Calculated properties

PBEsol run on trigonal Ba2O9SrTi3 (No. 156) (remark: doubtful: it includes the strain energy of another functional's geometry) finished: energy of mixing from BaTiO3 and SrTiO3 in the R3m structure = 4.464 meV/atom